crystal, symmetry, lab value, functional, remark, ΔEf [eV/atom]
ZrHf3O8, I-42m, -, PBE+D3(BJ), -, -3.48
NbTaC2, P-6m2, -, SevenNet-l3i5 (machine-learned potential), -, -0.45
Ga4Pt, Ccce, -, PET-OMat-S (machine-learned potential), doubtful: it relaxed to a cell whose proportions differ from the given one's by over 8%, -0.30
Al3Ga2P3As2, Imm2, -, PET-MAD-S 1.6 (machine-learned potential), -, -0.60
NiAl, C2/m, "NiAl (B2, Pm-3m): formation enthalpy = -120 kJ/mol", r2SCAN meta-GGA, doubtful: it includes the strain energy of another functional's geometry, -0.58
Si2CGe, P3m1, -, PET-MAD-S 1.6 (machine-learned potential), -, 0.34
Ge2Bi2Se5, P-3m1, -, DFT-LDA, doubtful: it includes the strain energy of another functional's geometry, -0.29
W4Ta2C3N3, Cm, -, r2SCAN meta-GGA, -, -0.57
manganese phosphide (MnP), Pnma, formation enthalpy = -23 kcal/mol (298 K), WC, doubtful: it includes the strain energy of another functional's geometry, -0.72
NbTa3P4, C2, -, DFT-LDA, doubtful: it includes the strain energy of another functional's geometry, -1.06
Ga2In2SbP3, Cmm2, -, r2SCAN meta-GGA, -, -0.32
Pd2GeSi, Pmc21, -, LAK, doubtful: it includes the strain energy of another functional's geometry, -0.26
Ti2NF2Br, Pmmm, -, r2SCAN meta-GGA, doubtful: it includes the strain energy of another functional's geometry, -2.44
ε-tantalum nitride, P-62m, "TaN (phase not stated): formation enthalpy = -58.2 kcal/mol, or -1.26 eV/atom (298 K)", AM05, doubtful: it includes the strain energy of another functional's geometry, -1.47
NiCoGeSi, Pmc2_1, -, PET-OMat-S (machine-learned potential), -, -0.37
Pt2Mo-type Ni2V, -, -, SevenNet-l3i5 (machine-learned potential), -, -0.26